DFT results

We ran r²SCAN on the point defect Si_Zr in ordered Hf0.5Zr0.5O2 (space group P-1, triclinic) (ordered alloy) and found that its distance from the Si atom to its nearest neighbour, O (charge -1) is 1.68 Å, its displacement of the Si atom from the lattice site (charge -1) is 0.58 Å, its distance from the Si atom to its nearest neighbour, O (charge -2) is 1.77 Å and its displacement of the Si atom from the lattice site (charge -2) is 0.48 Å.
We ran DD-RSH-CAM on the point defect Si_i in ferroelectric LiNbO3 (remark: the guest may have taken a host atom's site; this charge state isn't settled) and found that its distance from the Si atom to its nearest neighbour, O (charge +4) is 1.78 Å.